Compound & Case & Functional & Remark & 7th highest harmonic frequency of the guest (host atoms fixed) [cm⁻¹] & 8th highest harmonic frequency of the guest (host atoms fixed) [cm⁻¹] & 9th highest harmonic frequency of the guest (host atoms fixed) [cm⁻¹] & 10th highest harmonic frequency of the guest (host atoms fixed) [cm⁻¹] & 11th highest harmonic frequency of the guest (host atoms fixed) [cm⁻¹] & 12th highest harmonic frequency of the guest (host atoms fixed) [cm⁻¹] \\
\hline
low-density non-crystalline SiO$_{2}$ & one CH4 molecule, solute at rest in its lowest-energy site in one amorphous cell, centred 3.45 Å from the nearest atom of the solute-free host, minimum solute–host separation r(H–O) = 2.72 Å & r2SCAN+rVV10 & the glass is a bond-switching model & 1310 & 1310 & 1310 & 160 & 140 & 90 \\